DFT results

When MgSiNSb (P3m1, no. 156) (-2% uniaxial strain along [0001]) is calculated with revPBE, the strain energy per atom is 2.657 meV/atom and the uniaxial stress σ (positive in tension) is -2.086 GPa.
When 1T-platinum diselenide (P3̄m1, no. 164) (-1.5% biaxial strain in the (0001) plane) is calculated with PBE+D3(BJ), the near-Fermi-level density of states (DOS, window half-width ≈ 0.2 eV) is 0.243 states/eV per atom, the strain energy per atom is 5.437 meV/atom and the average in-plane stress (tensile positive) is -2.939 GPa.
When TiNb₂MoCo₈ (P4̄m2, no. 115) (-1% biaxial strain in the (100) plane) is calculated with PET-OMat-S (machine-learned potential), the volume is 12.2 Å3/atom.
We ran SevenNet-0 (machine-learned potential) on LiCo6In3Sb3 (P-6m2) and found that its volume is 16.0 Å3/atom.